Computed values

ZrO2: monoclinic ZrO2 with 2 Al and 1 O added, and 2 Zr removed, in charge state −1, structure 7861b8 by PBEsol => E − E$_{initial}$ -0.51 eV